formula & case & theory & remark & transition level above valence band of amorphous HfO2 (+1/0) [eV] \\
\hline
O vacancy with 2 neighboring O replaced by 2 N, near the a-HfO$_2$/a-SiO$_2$ interface & z = 1.2 Å into amorphous HfO$_2$, with z = 0 at interface 1 & TASK & one site in one model; a metastable level in HSE06; a nearby site is lower; a lower state of another sort isn't counted; the same calculation in HSE06 missed its lab check & 0.94 \\